Simulation summary

HSE12s run on Ti₂ZrScP₂ (space group I4mm), substitutional arsenic on the phosphorus site (As(P)) (next to 4 Sc, 4 Ti and 1 Zr), substituted fraction x = 1/10 finished: DOS within ~0.4 eV of EF = 0.551 states/eV per atom
HSE06 hybrid DFT run on Sc2BiTe (space group R-3m), neutral Bi vacancy, 28-atom cell finished: DOS within ~0.4 eV of EF = 0.469 states/eV per atom
GAM run on RuSc₂MgC (space group P4/mmm) finished: DOS within ~0.4 eV of EF = 0.430 states/eV per atom
revTPSS run on Sn₃Ag₁₂Mg (space group P4/mmm) finished: DOS within ~0.4 eV of EF = 0.310 states/eV per atom
OFR2 run on GaBa₂Te₄ (space group P2₁/m), substitutional bismuth on the tellurium site (Bi(Te)) (site 2 of 3), substituted fraction x = 1/16 (remark: doubtful: the k-mesh, or the interpolation on it, may be too coarse) finished: DOS within ~0.4 eV of EF = 0.284 states/eV per atom
DFT (PBEsol) run on Mn2CoNi12 (space group C2/m) finished: DOS within ~0.4 eV of EF = 1.505 states/eV per atom, electron spin polarization in an energy window around EF = -32.56 %, maximum local spin moment = 2.056 μ_B, ΔH_mix relative to CoNi₄ (R3̄m) and MnNi₄ (R3̄m) = 5.373 meV per atom
DFT-LDA run on TiSTe (space group P2/m), substitutional selenium on the tellurium site (Se(Te)), substituted fraction x = 1/8 finished: DOS within ~0.4 eV of EF = 0.453 states/eV per atom
DFT (PBEsol) run on In₂AuLa₃Mg₃ (space group P31m) finished: DOS within ~0.4 eV of EF = 0.845 states/eV per atom
DFT (PBEsol) run on Zn₅Ag₂Ni (space group I4/mmm) finished: DOS within ~0.4 eV of EF = 0.276 states/eV per atom
HSE06 hybrid DFT run on Ti5Nb5Si6 (space group Cm) finished: DOS within ~0.4 eV of EF = 0.551 states/eV per atom
DFT (PBEsol) run on D022 VAl3 (space group I4/mmm), As substituting for V, 1 in 9 finished: DOS within ~0.4 eV of EF = 0.375 states/eV per atom
HSEsol run on Mn₄YBaP₄ (space group P4/mmm), neutral phosphorus vacancy (V(P)) (4-fold site), supercell of 40 atoms finished: DOS within ~0.4 eV of EF = 0.377 states/eV per atom, electron spin polarization in an energy window around EF = -24.63 %, net spin magnetic moment per cell = 57.2 μ_B, maximum local spin moment = 3.789 μ_B
vdW-DF3-opt2 run on YBaP₂O₈ (space group P3̄m1), substitutional chlorine on the oxygen site (Cl(O)) (1-fold site), substituted fraction x = 1/24 finished: DOS within ~0.4 eV of EF = 0.666 states/eV per atom
optB88-vdW run on Fe6B2Si (space group Immm), neutral Fe vacancy (3-fold site), 36-atom cell finished: DOS within ~0.4 eV of EF = 1.043 states/eV per atom, electron spin polarization in an energy window around EF = -14.35 %, net spin magnetic moment per cell = 30.37 μ_B, maximum local spin moment = 1.733 μ_B
DFT-LDA run on SnCuCa (space group Pnma) finished: DOS within ~0.4 eV of EF = 0.436 states/eV per atom
rev-vdW-DF2 run on AuTi₆As₂ (space group P31m), neutral arsenic vacancy (V(As)), supercell of 27 atoms finished: DOS within ~0.4 eV of EF = 1.058 states/eV per atom
DFT-LDA run on delta-Sb₂Te, substitutional sulfur on the tellurium site (S(Te)) (3-fold site), substituted fraction x = 1/12 (remark: doubtful) finished: DOS within ~0.4 eV of EF = 0.166 states/eV per atom
r2SCAN+D3(BJ)+SOC run on Ag₄La₃Mg (space group P4/mmm), neutral silver vacancy (V(Ag)) (13-fold site), supercell of 32 atoms finished: DOS within ~0.4 eV of EF = 0.860 states/eV per atom
r2SCAN+rVV10 run on Rh4ZnGe2 (space group P4/mmm), Cd substituting for Zn, 1 in 4 finished: DOS within ~0.4 eV of EF = 0.348 states/eV per atom
optB88-vdW run on Co₇Ti₄Ge₆ (space group Im3̄m) finished: DOS within ~0.4 eV of EF = 0.796 states/eV per atom
DFT (PBEsol) run on ordered AlP₀.₈Sb₀.₂ (space group Cm), neutral phosphorus vacancy (V(P)) (site 3 of 4), supercell of 30 atoms (remark: doubtful: it relaxed to a cell whose proportions differ from the given one's by over 8%) finished: DOS within ~0.4 eV of EF = 0.173 states/eV per atom
LAK run on NbTaHf₂C₄ (space group I4/mmm), neutral hafnium vacancy (V(Hf)), supercell of 32 atoms finished: DOS within ~0.4 eV of EF = 0.237 states/eV per atom
r2SCAN+SOC run on ordered ZrIn₀.₅Al₀.₅ (space group P4/mmm), substitutional silicon on the aluminum site (Si(Al)), substituted fraction x = 1/8 finished: DOS within ~0.4 eV of EF = 0.608 states/eV per atom
MS-PBEl run on Rh2Pt3 (space group I4/mmm) finished: DOS within ~0.4 eV of EF = 1.513 states/eV per atom
HSEsol run on A15 AuNb₃, substitutional antimony on the niobium site (Sb(Nb)), dopant: Sb, 4.17% finished: DOS within ~0.4 eV of EF = 0.819 states/eV per atom
DFT (PBEsol) run on Al₄Pd₂RuLa (space group R3̄m), neutral palladium-on-aluminum antisite (Pd(Al)) (13-fold site), supercell of 32 atoms finished: DOS within ~0.4 eV of EF = 0.437 states/eV per atom
DFT (PBEsol) run on Zr3AlC2 MAX phase (space group P63/mmc), O substituting for C, 6.25% O finished: DOS within ~0.4 eV of EF = 0.306 states/eV per atom
LDA (VWN) run on TiNb2Ru6Al3 (space group I4/mmm) finished: DOS within ~0.4 eV of EF = 0.498 states/eV per atom
DFT (PBEsol) run on keithconnite (Pd₂₀Te₇), substitutional cobalt on the palladium site (Co(Pd)) (site 1 of 4), substituted fraction x = 1/20 finished: DOS within ~0.4 eV of EF = 0.518 states/eV per atom, electron spin polarization in an energy window around EF = -9.80 %, net spin magnetic moment per cell = 0.806 μ_B, maximum local spin moment = 0.753 μ_B
DFT (PBEsol) run on Mn₂MoB₄ (space group Immm), neutral boron vacancy (V(B)) (9-fold site), supercell of 35 atoms finished: DOS within ~0.4 eV of EF = 0.463 states/eV per atom, electron spin polarization in an energy window around EF = -4.07 %, net spin magnetic moment per cell = 17.81 μ_B, maximum local spin moment = 2.134 μ_B
r2SCAN+D3(BJ)-ATM+SOC run on WNb₃HfC₅ (space group R3m), substitutional zirconium on the hafnium site (Zr(Hf)), substituted fraction x = 1/4 (remark: doubtful: the cells may differ in a second way, such as a distortion that only some of them made, so their differences needn't come from the stated change) finished: DOS within ~0.4 eV of EF = 0.321 states/eV per atom
r2SCAN meta-GGA run on CuRuO₄ (space group Pnc2), neutral oxygen vacancy (V(O)) (next to 2 Cu and 1 Ru), supercell of 24 atoms finished: DOS within ~0.4 eV of EF = 0.595 states/eV per atom